Simulation summary

At the r2SCAN meta-GGA level, Be(Ga) in wurtzite gallium mononitride (charge state -1, C_3v symmetry) shows an average distance between the defect Be atom and 4 neighboring N atoms of 1.826 Å and a net μ_spin of 0 μ_B.